Calculated properties

Crystal  Space group  Case  Functional  WF [eV]
MnGaB(110) surface  Cmmm, no. 65  8.3 Å thick layer  HSEsol  4.5